Calculated properties

Calculations on the reaction [C4H7O2]* + HfCp(NMe2)3 → NMe2* + [C4H7O2]Hf(C5H5)(NMe2)2 (HfCp(NMe2)3 = (cyclopentadienyl)tris(dimethylamido)hafnium) at a full inhibitor layer of butanoic acid (bound by nPrCOOH + OH* → C4H7O2* + H2O; 3.4 per nm²) on OH-terminated amorphous SiO2 (4.1 OH nm⁻²) (1.45 nm² surface unit cell, gas-phase pressure of 10 Pa) with transition-state theory on ωB97M-V//r2SCAN+rVV10 (remark: not checked against measurements; from a constrained structure, not a true saddle; one patch of a glass that a learned potential made; the slab has a lower form; with estimated vibrations) yield a log10 of the net rate per site in s⁻¹ at 150 °C, ignoring competing reactions of -18.1, a log10 of the net rate per site in s⁻¹ at 250 °C, ignoring competing reactions of -15.6 and a log10 of the net rate per site in s⁻¹ at 350 °C, ignoring competing reactions of -13.9.